Computed values

Q: What does r²SCAN give for a (101)-oriented surface of W7Nb (P4/mmm)?
A: The surface energy γ is 3.8 J m⁻².

Task: estimate the r²SCAN result for the (11-22) surface of LuSiB (P-6m2).
Answer: surface energy γ 1.6 J m⁻²